{"formula": "cubic inverse perovskite Ca3GeO", "case": "under 3 GPa", "xc": "r2SCAN", "onset of strong absorption (10 per μm) [eV]": 1.097, "reflectance at 589 nm [%]": 33.81, "refractive index at 589 nm": 3.257, "extinction coefficient at 589 nm": 1.249, "refractive index at 193 nm": 1.109, "extinction coefficient at 193 nm": 1.556}